B1 lanthanum arsenide by GGA-PBE → unit-cell parameter a 6.194 angstrom [observed: a = 6.137 Å (NaCl type)]
In$_{3}$AlGa$_{2}$N$_{6}$ (space group #157), (10$\bar{1}$0)-oriented surface, thickness t = 10.1 Å by GGA-PBE → ⟨d$_{NN}$⟩ 1.968 angstrom, separation of the film's two opposite outermost atomic planes 8.863 angstrom, minimum atomic pair distance r$_{min}$ 1.871 angstrom
NiFe (space group C2/m), (001) surface, 12.8 Å film by r²SCAN (remark: doubtful: it includes the strain energy of another functional's geometry) → γ$_{surf}$ 2.46 J m-2
zirconium nitride bromide (ZrNBr) (space group #59) by HSE06@PBE → calculated energy gap 3.12 eV